optB88-vdW gives IrCo [R-3m] (+2.4% uniaxial strain along [0001], other dimensions held) an electronic DOS in a window of about ±0.4 eV centered on the Fermi energy of 1.326 states/eV per atom and a largest atomic spin magnetic moment of 1.448 μ_B.
vdW-DF-cx predicts that MnFe2PtNi8 [P4mm] has an electronic DOS in a window of about ±0.4 eV centered on the Fermi energy of 0.892 states/eV per atom, a spin polarization ratio near the Fermi energy of -36.39 % and a largest atomic spin magnetic moment of 3.186 μ_B.